Computed values

Formula, System, Theory, Remark, Elastic constant C44 [GPa], Elastic constant C55 [GPa], Elastic constant C66 [GPa]
Pca2₁ ZrO2 with 6.25% Ti on the cation sites, "(111) film at +1% biaxial strain, one quasi-random Zr30Ti2O64 cell, single domain, axis 1 the long one and 3 along the polarization as counted from fluorite", r2SCAN+rVV10, not checked against measurements, 81, 66, 110
Zn-doped polar orthorhombic Hf0.5Zr0.5O2 (Pca2₁) with Zn on 3.12% of cation sites and charge-compensating vacancies on 1.56% of O sites, "(001) film at -2% biaxial strain, one quasi-random Zr16Hf15ZnO63 cell, single domain, axis 1 the long one and 3 along the polarization as counted from fluorite", r2SCAN+rVV10, not checked against measurements, 88, 94, 138
Sr-doped polar orthorhombic Hf0.5Zr0.5O2 (Pca2₁) with Sr on 6.25% of cation sites and charge-compensating vacancies on 3.12% of O sites, "(111) film at 0% biaxial strain, one quasi-random Hf15Zr15Sr2O62 cell, single domain, axis 1 the long one and 3 along the polarization as counted from fluorite", PBEsol, not checked against measurements, 80, 72, 99
"Pca2_1 ZrO2:Nb with 12.5% Nb and 3.12% charge-compensating vacancies, both on the cation sublattice", "stress-free, one quasi-random Zr27Nb4O64 cell, single domain, axis 1 the long one and 3 along the polarization as counted from fluorite", LDA, not checked against measurements, 79, 87, 123
Y-doped polar orthorhombic HfO2 (Pca2₁) with Y on 6.25% of cation sites and charge-compensating vacancies on 1.56% of O sites, "(001) film at -1% biaxial strain, one quasi-random Hf30Y2O63 cell, single domain, axis 1 the long one and 3 along the polarization as counted from fluorite", r2SCAN+rVV10, not checked against measurements, 94, 92, 134
polar o-Hf0.5Zr0.5O2 co-doped with cation-site Ta (3.12%) and anion-site N (1.56%), "stress-free, one quasi-random Zr16Hf15TaO63N cell, single domain, axis 1 the long one and 3 along the polarization as counted from fluorite", PBEsol, not checked against measurements, 86, 88, 127
polar orthorhombic (Pca21) ZrO2 with La on 3.12% of the cation sites and Ta on 3.12% of the cation sites, "stress-free, one quasi-random Zr30LaTaO64 cell, single domain, axis 1 the long one and 3 along the polarization as counted from fluorite", r2SCAN+rVV10, not checked against measurements, 86, 86, 121
"HfO2 (polar orthorhombic, No. 29) doped with Y and Nb on 6.25% and 6.25% of the cation sites respectively", "stress-free, one quasi-random Hf28Y2Nb2O64 cell, single domain, axis 1 the long one and 3 along the polarization as counted from fluorite", HSE06, not checked against measurements, 95, 86, 128
Si-doped polar orthorhombic (Pca2_1) HfO2 with Si on 6.25% of the cation sites and uncompensated vacancies on 1.56% of the O sites, "stress-free, one quasi-random Hf30Si2O63 cell, single domain, axis 1 the long one and 3 along the polarization as counted from fluorite", PBEsol, not checked against measurements, 85, 62, 103
Pca2₁ HfO2 with 12.5% Ce on the cation sites, "(001) film at 0% biaxial strain, one quasi-random Hf28Ce4O64 cell, single domain, axis 1 the long one and 3 along the polarization as counted from fluorite", r2SCAN, not checked against measurements, 89, 80, 118
Be-doped polar orthorhombic Hf0.5Zr0.5O2 (Pca2₁) with Be on 3.12% of cation sites and charge-compensating vacancies on 1.56% of O sites, "(111) film at 0% biaxial strain, one quasi-random Zr16Hf15BeO63 cell, single domain, axis 1 the long one and 3 along the polarization as counted from fluorite", r2SCAN+rVV10, not checked against measurements, 86, 81, 117
Fe-doped polar orthorhombic Hf0.5Zr0.5O2 (Pca2₁) with Fe on 6.25% of cation sites and charge-compensating vacancies on 1.56% of O sites, "stress-free, one quasi-random Hf15Zr15Fe2O63 cell, single domain, axis 1 the long one and 3 along the polarization as counted from fluorite", LDA, not checked against measurements, 78, 79, 120
"polar orthorhombic Hf0.5Zr0.5O2 whose cation sites are 3.12% La and 3.12% Ga, with 1.56% of the O sites vacant to compensate", "stress-free, one quasi-random Hf15Zr15LaGaO63 cell, single domain, axis 1 the long one and 3 along the polarization as counted from fluorite", PBEsol, not checked against measurements, 83, 81, 112
Fe-doped polar orthorhombic ZrO2 (Pca2₁) with Fe on 6.25% of cation sites and charge-compensating vacancies on 1.56% of O sites, "stress-free, one quasi-random Zr30Fe2O63 cell, single domain, axis 1 the long one and 3 along the polarization as counted from fluorite", HSE06, not checked against measurements, 76, 64, 103
Pca2₁ HfO2 with 3.12% C on the cation sites, "stress-free, one quasi-random Hf31CO64 cell, single domain, axis 1 the long one and 3 along the polarization as counted from fluorite", HSE06, not checked against measurements, 90, 83, 122
polar orthorhombic (Pca21) ZrO2 with N on 1.56% of the anion sites and F on 1.56% of the anion sites, "stress-free, Zr32O62NF cell, single domain, axis 1 the long one and 3 along the polarization as counted from fluorite", LDA, not checked against measurements, 85, 92, 128
"polar orthorhombic ZrO2 whose cation sites are 6.25% Gd and 3.12% Ce, with 1.56% of the O sites vacant to compensate", "stress-free, one quasi-random Zr29Gd2CeO63 cell, single domain, axis 1 the long one and 3 along the polarization as counted from fluorite", r2SCAN, not checked against measurements, 77, 69, 100
Sc-doped polar orthorhombic HfO2 (Pca2₁) with Sc on 6.25% of cation sites and charge-compensating vacancies on 1.56% of O sites, "(001) film at +3% biaxial strain, one quasi-random Hf30Sc2O63 cell, single domain, axis 1 the long one and 3 along the polarization as counted from fluorite", PBEsol, not checked against measurements, 76, 48, 85
Sc-doped polar orthorhombic Hf0.5Zr0.5O2 (Pca2₁) with Sc on 6.25% of cation sites and charge-compensating vacancies on 1.56% of O sites, "(001) film at 0% biaxial strain, one quasi-random Hf15Zr15Sc2O63 cell, single domain, axis 1 the long one and 3 along the polarization as counted from fluorite", r2SCAN+rVV10, not checked against measurements, 86, 87, 122
polar o-Hf0.5Zr0.5O2 co-doped with cation-site Y (3.12%) and anion-site H (1.56%), "stress-free, one quasi-random Zr16Hf15YO63H cell, single domain, axis 1 the long one and 3 along the polarization as counted from fluorite", PBEsol, not checked against measurements, 84, 85, 122
La-doped polar orthorhombic Hf0.5Zr0.5O2 (Pca2₁) with La on 6.25% of cation sites and charge-compensating vacancies on 1.56% of O sites, "(001) film at -1% biaxial strain, one quasi-random Hf15Zr15La2O63 cell, single domain, axis 1 the long one and 3 along the polarization as counted from fluorite", PBEsol, not checked against measurements, 82, 81, 116
Ba-doped polar orthorhombic ZrO2 (Pca2₁) with Ba on 3.12% of cation sites and charge-compensating vacancies on 1.56% of O sites, "(111) film at -3% biaxial strain, one quasi-random Zr31BaO63 cell, single domain, axis 1 the long one and 3 along the polarization as counted from fluorite", r2SCAN, not checked against measurements, 85, 88, 119
polar orthorhombic HfO2 (space group Pca2₁), "(001) film at -2% biaxial strain, single domain, axis 1 the long one and 3 along the polarization as counted from fluorite", PBEsol, not checked against measurements, 95, 105, 152
"ZrO2 (polar orthorhombic, No. 29) doped with Lu and Nb on 12.5% and 12.5% of the cation sites respectively", "stress-free, one quasi-random Zr24Lu4Nb4O64 cell, single domain, axis 1 the long one and 3 along the polarization as counted from fluorite", LDA, not checked against measurements, 83, 89, 127